optB88-vdW//rev-vdW-DF2 predicts that the reaction Hf(N(CH3)2)(NH2)* → Hf(N(CH3)2)* + NH2* on Hf/N-terminated HfN(100) (remark: the same calculation in rev-vdW-DF2 missed its lab check; the program warned about an electronic state; the top lies below the separated reactants or products) has an activation energy from the adsorbed reactant of 1.35 eV.
rev-vdW-DF2 gives the reaction Ru(dmbd)(CO)3* → Ru(CO)3* + dmbd* on Ru(0001) precovered with 1.3 dmbd per nm² (1.59 nm² cell, dmbd: 2,3-dimethylbutadiene) (remark: this method missed its lab check on clean surfaces' barriers; a ligand is bound by another atom than usual; a lower path may have been missed; only an estimate, as no saddle converged) an activation energy from the adsorbed reactant of 1.35 eV.
r2SCAN+rVV10//rev-vdW-DF2 predicts that the elementary step HCO* → CH* + O* on the Ru/Si-terminated (110) surface of RuSi in the CsCl structure type (remark: the same calculation in rev-vdW-DF2 missed its lab check) has an activation energy from the adsorbed reactant of 0.95 eV.
r2SCAN+rVV10//rev-vdW-DF2 gives the reaction Al(MeCp)I2* → Al(MeCp)I* + I* on Al/Sc-terminated Al3Sc(111) (remark: the same calculation in rev-vdW-DF2 missed its lab check) an activation energy from the adsorbed reactant of 0.09 eV and an energy of the activated complex relative to the reactant in the gas phase of -2.31 eV.
RPBE//rev-vdW-DF2 predicts that bond cleavage in CH2NH* yielding CH2* and NH* on the Sc/Si-terminated (010) facet of ScSi (axes chosen so that c < a < b) (remark: the program warned about an electronic state) has an activation energy from the adsorbed reactant of 1.69 eV and an energy of the activated complex relative to the reactant in the gas phase of 0.55 eV.
rev-vdW-DF2 gives Al(CH3CH(CH2)CH3)2F* → Al(CH3CH(CH2)CH3)F* + CH3CH(CH2)CH3* on the Al-terminated Al3Ta(110) surface (remark: this method missed its lab check) an activation energy from the adsorbed reactant of 0.56 eV and an energy of the activated complex relative to the reactant in the gas phase of -1.36 eV.
RPBE//rev-vdW-DF2 predicts that the decomposition of adsorbed Al(CH3CH(CH3)O)Cl2 to adsorbed Al(CH3CH(CH3)O)Cl and an adsorbed chlorine atom on the aluminum-terminated (110) surface of γ-TiAl has an activation energy from the adsorbed reactant of 0.28 eV and an energy of the activated complex relative to the reactant in the gas phase of -1.20 eV.
r2SCAN+rVV10//rev-vdW-DF2 predicts that the reaction Ta((CH3)3CN)(N(CH3)2)(NH3)* → Ta((CH3)3CN)(N(CH3)2)* + NH3* on N-terminated ε-TaN(10-11) (remark: the same calculation in rev-vdW-DF2 missed its lab check) has an activation energy from the adsorbed reactant of 0.86 eV.
rev-vdW-DF2 gives CH3C(CH2)NCH_ads → CH3C(CH)NCH_ads + H_ads on silicon-terminated CoSi2(111) (remark: this method missed its lab check) an activation energy from the adsorbed reactant of 0.38 eV.
r2SCAN+rVV10//rev-vdW-DF2 predicts that the reaction Mo(N(CH3)2)* → Mo* + N(CH3)2* on Mo(111) (remark: the same calculation in rev-vdW-DF2 missed its lab check) has an activation energy from the adsorbed reactant of 1.08 eV.
optB88-vdW//rev-vdW-DF2 predicts that the loss of one H atom from adsorbed CH3CHNHCH3 to the Ir(111) surface, leaving CH3CNHCH3* and H* (remark: the same calculation in rev-vdW-DF2 missed its lab check) has an activation energy from the adsorbed reactant of 0.57 eV.
RPBE//rev-vdW-DF2 predicts that the decomposition of chemisorbed or physisorbed CH3CH2CHC to surface-bound CH3CHCHC and H on Al/Ni-terminated NiAl(110) has an activation energy from the adsorbed reactant of 1.20 eV.
RPBE//rev-vdW-DF2 gives the dissociation of Ti(N(CH3)2)* into Ti* and N(CH3)2* on Al-terminated Al3Ti(110) (remark: the program warned about an electronic state) an activation energy from the adsorbed reactant of 0.87 eV.
rev-vdW-DF2 predicts that the reaction SiI3N(C(CH3)(NCH3))(CH3)* → SiI2N(C(CH3)(NCH3))(CH3)* + I* on Ni-terminated δ-Ni2Si(100) (axes b < a < c) (remark: this method missed its lab check; a lower, chelated state may have been missed) has an activation energy from the adsorbed reactant of 0.16 eV.
optB88-vdW//rev-vdW-DF2 gives CHNH* dissociation to CNH* and H* on C54-phase TiSi2(131) with mixed Si/Ti termination (indexed with a < b < c) (remark: the same calculation in rev-vdW-DF2 missed its lab check) an activation energy from the adsorbed reactant of 0.86 eV.
optB88-vdW//rev-vdW-DF2 predicts that dissociation of adsorbed IrF3 into adsorbed IrF2 and an adsorbed F atom on Si-terminated IrSi(011) (axes b < a < c) (remark: the same calculation in rev-vdW-DF2 missed its lab check; further bonds break past the saddle) has an activation energy from the adsorbed reactant of 0.12 eV.
r2SCAN+rVV10//rev-vdW-DF2 gives conversion of the ring species cyclo[CH(SiI)CHCHCHCH]* to cyclo[CH(Si)CHCHCHCH]* with release of I* onto Ni/Si-terminated NiSi(111) (remark: the same calculation in rev-vdW-DF2 missed its lab check; the surface itself rearranges) an activation energy from the adsorbed reactant of 0.13 eV.
rev-vdW-DF2 predicts that the reaction Al(CH3CH(CH2)CH3)(CH2CHCH2)* → Al(CH3CH(CH2)CH3)* + CH2CHCH2* on Al/Co-terminated CoAl(110) (remark: this method missed its lab check) has an activation energy from the adsorbed reactant of 0.18 eV.
rev-vdW-DF2 predicts that the reaction CH3CH2CH2C* → CH3CH2CHC* + H* on Co(0001) (remark: this method missed its lab check) has an activation energy from the adsorbed reactant of 0.53 eV.
r2SCAN+rVV10//rev-vdW-DF2 gives SiF3I_ads → SiF3_ads + I_ads on silicon-terminated Mo3Si(110) (remark: the same calculation in rev-vdW-DF2 missed its lab check) an activation energy from the adsorbed reactant of 0.23 eV and an energy of the activated complex relative to the reactant in the gas phase of -0.30 eV.
optB88-vdW//rev-vdW-DF2 gives CHCHC* → C2H2* + C* on Pt(111) (remark: the same calculation in rev-vdW-DF2 missed its lab check) an activation energy from the adsorbed reactant of 1.28 eV.
rev-vdW-DF2 gives the reaction Al(CH3CH(CH2)CH3)2(Cp)* → Al(CH3CH(CH2)CH3)2* + (Cp)* on Al/Ir-terminated IrAl(110) (remark: this method missed its lab check) an activation energy from the adsorbed reactant of 0.38 eV and an energy of the activated complex relative to the reactant in the gas phase of -2.90 eV.
r2SCAN+rVV10//rev-vdW-DF2 gives O2* dissociation to 2 O* on Cp/Rh(111) at 1.9 Cp/nm² (supercell area of 1.57 nm²) (remark: the same calculation in rev-vdW-DF2 missed its lab check on clean surfaces' barriers; the slab's lower magnetic state isn't used) an activation energy from the adsorbed reactant of 0.14 eV and an activation barrier for the back reaction starting from separately adsorbed products of 2.85 eV.
RPBE//rev-vdW-DF2 gives scission of surface-bound CH3N(CH)CH2 into surface-bound CH3NCH2 and CH on the Al/Rh termination of RhAl(110) an activation energy from the adsorbed reactant of 1.61 eV.